Calculated properties

Task: estimate the r2SCAN+rVV10 result for an adsorbed F atom on an isolated WSe$_{2}$ monolayer (2H polytype) with both in-plane lattice constants expanded by 4% (remark: not checked against measurements).
Answer: binding energy of the free neutral atom to the sheet (positive if bound) 1.58 eV

Task: estimate the r2SCAN+rVV10 result for interstitial Nb inside the layer in free-standing monolayer 2H-WS2 (remark: the same atoms are lower as another defect; not checked against measurements).
Answer: binding energy of the free neutral atom to the sheet (positive if bound) 1.61 eV